Computed values

r²SCAN gives TaW4Cr4 in I4/mmm (+2% biaxial strain in the (001) plane) a density of electronic states g(E) within roughly 0.2 eV on either side of the Fermi level of 0.493 states/eV per atom and an average in-plane stress (tensile positive) of 9.875 GPa.